Computed values

## CuSrO$_6$I (P312), neutral $\mathrm{I_{i}}$ defect, 27-atom cell
r2SCAN+D3(BJ)-ATM results
net μ$_{spin}$ per cell: 3 μB
highest spin magnetic moment among all atomic sites: 0.682 μB

## HgBa$_2$O$_2$Br$_2$ (C2/m), $\mathrm{S_{Br}}$ defect, 1 in 8
PBEsol results
net μ$_{spin}$ per cell: 1 μB
highest spin magnetic moment among all atomic sites: 0.617 μB

## UNa$_4$O$_5$ (I4/m), vanadium substitutional on U, 1 in 4
TASK results
net μ$_{spin}$ per cell: 0.990 μB
highest spin magnetic moment among all atomic sites: 0.266 μB

## GaAlTeSe (P3m1), neutral Al vacancy (site 3 of 4), 48-atom cell
LDA results
remark: doubtful
net μ$_{spin}$ per cell: 0.363 μB
highest spin magnetic moment among all atomic sites: 0.047 μB

## CaWO4 (I41/a), Mn substituting for W, 12.5% Mn
PBEsol results
net μ$_{spin}$ per cell: 1 μB
highest spin magnetic moment among all atomic sites: 0.727 μB

## RuLaBa$_2$O$_6$ (R$\bar{3}$), $\mathrm{Al_{Ru}}$ defect, 1 in 4
r2SCAN+rVV10 results
remark: not the ground state
net μ$_{spin}$ per cell: 7 μB
highest spin magnetic moment among all atomic sites: 1.453 μB

## TiSe2O6 (R3), Bi substituting for Ti, 1 in 4
LDA results
remark: doubtful
net μ$_{spin}$ per cell: 0.410 μB
highest spin magnetic moment among all atomic sites: 0.050 μB

## Tl$_2$FrF$_7$ (Cmmm), neutral $\mathrm{F_{i}}$ defect, 30-atom cell
r2SCAN results
net μ$_{spin}$ per cell: 1 μB
highest spin magnetic moment among all atomic sites: 0.669 μB

## NbCo4Ag (F-43m), neutral Nb-on-Co antisite, 24-atom cell
HSE06 results
net μ$_{spin}$ per cell: 20.04 μB
highest spin magnetic moment among all atomic sites: 1.983 μB

## AuSrO$_2$ (C2/m), $\mathrm{P_{O}}$ defect (4-fold site), 1 in 12
PBEsol results
net μ$_{spin}$ per cell: 1 μB
highest spin magnetic moment among all atomic sites: 0.318 μB

## Rb$_3$SbF$_6$ (R3), $\mathrm{Zn_{Sb}}$ defect, 1 in 4
AM05 results
remark: doubtful
net μ$_{spin}$ per cell: 0.000 μB
highest spin magnetic moment among all atomic sites: 0.000 μB

## argutite (germanium dioxide), $\mathrm{Co_{Ge}}$ defect, 1 in 16
PBEsol+U results
remark: doubtful: the run may have ended in a false, metastable or unconverged electronic or spin state
net μ$_{spin}$ per cell: 4.917 μB
highest spin magnetic moment among all atomic sites: 3.365 μB

## Na2MgAlF7 (Imma), neutral missing F atom (v_{F}) (next to 1 Al and 1 Mg), supercell of 44 atoms
r2SCAN+rVV10 results
net μ$_{spin}$ per cell: 1 μB
highest spin magnetic moment among all atomic sites: 0.062 μB

## NpOSe (P4/nmm), neutral $\mathrm{V_{Se}}$ defect, 24-atom cell
HISS results
net μ$_{spin}$ per cell: 26 μB
highest spin magnetic moment among all atomic sites: 3.310 μB

## Sr4N2BrI (R-3m), neutral Sr vacancy (site 1 of 2), 32-atom cell
r2SCAN+D4 results
net μ$_{spin}$ per cell: 2 μB
highest spin magnetic moment among all atomic sites: 0.614 μB

## CoLi$_6$O$_4$ (P4$_2$/nmc), $\mathrm{Na_{Li}}$ defect (site 2 of 2), 1 in 24
PBEsol results
net μ$_{spin}$ per cell: 12 μB
highest spin magnetic moment among all atomic sites: 2.331 μB